r²SCAN run on La2AlSn2 [Immm] finished: Fermi-level DOS projected onto La 5d orbitals (per eV per La atom) = 0.57, Fermi-level DOS projected onto La 4f orbitals (per eV per La atom) = 0.054, Fermi-level DOS projected onto Al 3p orbitals (per eV per Al atom) = 0.14, Fermi-level DOS projected onto Sn 5s orbitals (per eV per Sn atom) = 0.023, Fermi-level DOS projected onto Sn 5p orbitals (per eV per Sn atom) = 0.19
r²SCAN run on Pd₂Ni₃Fe₂ [C2/m] finished: Fermi-level DOS projected onto Fe 3d orbitals (per eV per Fe atom) = 0.68, Fermi-level DOS projected onto Ni 3d orbitals (per eV per Ni atom) = 0.80, Fermi-level DOS projected onto Pd 4d orbitals (per eV per Pd atom) = 0.25
r²SCAN run on NiCu [I41/amd] finished: Fermi-level DOS projected onto Ni 3d orbitals (per eV per Ni atom) = 1.70, Fermi-level DOS projected onto Cu 3d orbitals (per eV per Cu atom) = 0.23
r²SCAN run on InPd₈Sr₃ [R3m] finished: Fermi-level DOS projected onto Sr 4d orbitals (per eV per Sr atom) = 0.11, Fermi-level DOS projected onto Pd 4d orbitals (per eV per Pd atom) = 0.45, Fermi-level DOS projected onto In 5s orbitals (per eV per In atom) = 0.044, Fermi-level DOS projected onto In 5p orbitals (per eV per In atom) = 0.10
r²SCAN run on TiHf₂C₂ [C2/m] finished: Fermi-level DOS projected onto Hf 5d orbitals (per eV per Hf atom) = 0.37, Fermi-level DOS projected onto Ti 3d orbitals (per eV per Ti atom) = 0.69, Fermi-level DOS projected onto C 2p orbitals (per eV per C atom) = 0.082
r²SCAN run on ZnRh₂Ni₆ [C2/m] finished: Fermi-level DOS projected onto Ni 3d orbitals (per eV per Ni atom) = 0.88, Fermi-level DOS projected onto Rh 4d orbitals (per eV per Rh atom) = 0.79, Fermi-level DOS projected onto Zn 3d orbitals (per eV per Zn atom) = 0.019
r2SCAN+rVV10 run on TaInSe₄ [C2/m] finished: Fermi-level DOS projected onto In 5s orbitals (per eV per In atom) = 0.001, Fermi-level DOS projected onto In 5p orbitals (per eV per In atom) = 0.001, Fermi-level DOS projected onto Ta 5d orbitals (per eV per Ta atom) = 0.077, Fermi-level DOS projected onto Se 4p orbitals (per eV per Se atom) = 0.028
r²SCAN run on Al₁₂ZnMg₁₆ [Cm] finished: Fermi-level DOS projected onto Zn 3d orbitals (per eV per Zn atom) = 0.008, Fermi-level DOS projected onto Al 3p orbitals (per eV per Al atom) = 0.29
r²SCAN run on RhCu₂Se₂S [C2/m] finished: Fermi-level DOS projected onto Cu 3d orbitals (per eV per Cu atom) = 0.36, Fermi-level DOS projected onto Rh 4d orbitals (per eV per Rh atom) = 0.54, Fermi-level DOS projected onto Se 4p orbitals (per eV per Se atom) = 0.47, Fermi-level DOS projected onto S 3p orbitals (per eV per S atom) = 0.74
r²SCAN run on Ga₂Ag₂Ca₃ [Pbcm] finished: Fermi-level DOS projected onto Ca 3d orbitals (per eV per Ca atom) = 0.39, Fermi-level DOS projected onto Ag 4d orbitals (per eV per Ag atom) = 0.074, Fermi-level DOS projected onto Ga 4s orbitals (per eV per Ga atom) = 0.025, Fermi-level DOS projected onto Ga 4p orbitals (per eV per Ga atom) = 0.78
r²SCAN run on NbTiSc [P4/nmm] finished: Fermi-level DOS projected onto Sc 3d orbitals (per eV per Sc atom) = 0.62, Fermi-level DOS projected onto Ti 3d orbitals (per eV per Ti atom) = 0.94, Fermi-level DOS projected onto Nb 4d orbitals (per eV per Nb atom) = 0.64
r²SCAN run on La2ScPd9 [P4/mmm] finished: Fermi-level DOS projected onto La 5d orbitals (per eV per La atom) = 0.35, Fermi-level DOS projected onto La 4f orbitals (per eV per La atom) = 0.027, Fermi-level DOS projected onto Sc 3d orbitals (per eV per Sc atom) = 0.28, Fermi-level DOS projected onto Pd 4d orbitals (per eV per Pd atom) = 0.071
r²SCAN run on Sn₃Ba [R3̄m] finished: Fermi-level DOS projected onto Ba 5d orbitals (per eV per Ba atom) = 0.45, Fermi-level DOS projected onto Sn 5s orbitals (per eV per Sn atom) = 0.059, Fermi-level DOS projected onto Sn 5p orbitals (per eV per Sn atom) = 0.43
r²SCAN run on Rh5Al2Si [Pbam] finished: Fermi-level DOS projected onto Rh 4d orbitals (per eV per Rh atom) = 0.53, Fermi-level DOS projected onto Al 3p orbitals (per eV per Al atom) = 0.048, Fermi-level DOS projected onto Si 3p orbitals (per eV per Si atom) = 0.086
r²SCAN run on CuPtFe₂ [Pmmn] finished: Fermi-level DOS projected onto Fe 3d orbitals (per eV per Fe atom) = 0.61, Fermi-level DOS projected onto Pt 5d orbitals (per eV per Pt atom) = 0.22, Fermi-level DOS projected onto Cu 3d orbitals (per eV per Cu atom) = 0.10
r²SCAN run on Au3InSn [Pmmn] finished: Fermi-level DOS projected onto Au 5d orbitals (per eV per Au atom) = 0.10, Fermi-level DOS projected onto In 5s orbitals (per eV per In atom) = 0.16, Fermi-level DOS projected onto In 5p orbitals (per eV per In atom) = 0.37, Fermi-level DOS projected onto Sn 5s orbitals (per eV per Sn atom) = 0.087, Fermi-level DOS projected onto Sn 5p orbitals (per eV per Sn atom) = 0.54
r²SCAN run on Au₆MnHf [C2/m] finished: Fermi-level DOS projected onto Hf 5d orbitals (per eV per Hf atom) = 0.83, Fermi-level DOS projected onto Mn 3d orbitals (per eV per Mn atom) = 0.25, Fermi-level DOS projected onto Au 5d orbitals (per eV per Au atom) = 0.076
r²SCAN run on CaAgP [P-62m] finished: Fermi-level DOS projected onto Ca 3d orbitals (per eV per Ca atom) = 0.001, Fermi-level DOS projected onto Ag 4d orbitals (per eV per Ag atom) = 0.001, Fermi-level DOS projected onto P 3p orbitals (per eV per P atom) = 0.004
r²SCAN run on AuNi₂Te₃ [P3̄m1] finished: Fermi-level DOS projected onto Ni 3d orbitals (per eV per Ni atom) = 0.31, Fermi-level DOS projected onto Au 5d orbitals (per eV per Au atom) = 0.13, Fermi-level DOS projected onto Te 5s orbitals (per eV per Te atom) = 0.015, Fermi-level DOS projected onto Te 5p orbitals (per eV per Te atom) = 0.32
r²SCAN run on Sn₂Rh₃Ca [P6/mmm] finished: Fermi-level DOS projected onto Ca 3d orbitals (per eV per Ca atom) = 0.11, Fermi-level DOS projected onto Rh 4d orbitals (per eV per Rh atom) = 0.49, Fermi-level DOS projected onto Sn 5s orbitals (per eV per Sn atom) = 0.033, Fermi-level DOS projected onto Sn 5p orbitals (per eV per Sn atom) = 0.29
r²SCAN run on CaAuGe2 [Cmcm] finished: Fermi-level DOS projected onto Ca 3d orbitals (per eV per Ca atom) = 0.22, Fermi-level DOS projected onto Au 5d orbitals (per eV per Au atom) = 0.085, Fermi-level DOS projected onto Ge 4s orbitals (per eV per Ge atom) = 0.060, Fermi-level DOS projected onto Ge 4p orbitals (per eV per Ge atom) = 0.29
r²SCAN run on InLaGe [Cmcm] finished: Fermi-level DOS projected onto La 5d orbitals (per eV per La atom) = 0.25, Fermi-level DOS projected onto La 4f orbitals (per eV per La atom) = 0.086, Fermi-level DOS projected onto In 5s orbitals (per eV per In atom) = 0.048, Fermi-level DOS projected onto In 5p orbitals (per eV per In atom) = 0.15, Fermi-level DOS projected onto Ge 4s orbitals (per eV per Ge atom) = 0.004, Fermi-level DOS projected onto Ge 4p orbitals (per eV per Ge atom) = 0.32
r²SCAN run on MgBi₂Ba₃O₉ [P3̄m1] finished: Fermi-level DOS projected onto Ba 5d orbitals (per eV per Ba atom) = 0.001, Fermi-level DOS projected onto Bi 6s orbitals (per eV per Bi atom) = 0.00, Fermi-level DOS projected onto Bi 6p orbitals (per eV per Bi atom) = 0.00, Fermi-level DOS projected onto O 2p orbitals (per eV per O atom) = 0.031
r²SCAN run on Ni₄Mg₃As₄ [Immm] finished: Fermi-level DOS projected onto Ni 3d orbitals (per eV per Ni atom) = 0.66, Fermi-level DOS projected onto As 4s orbitals (per eV per As atom) = 0.043, Fermi-level DOS projected onto As 4p orbitals (per eV per As atom) = 0.36